Computed values

Within RPBE//r2SCAN+rVV10, the reaction S(g) → S(surface) on initially bare NiAl(110), after adsorbing 1.1 S per nm² (0.92 nm² cell) (remark: r2SCAN+rVV10 missed its lab check) is found to have an average reaction energy from zero to this coverage of -4.33 eV.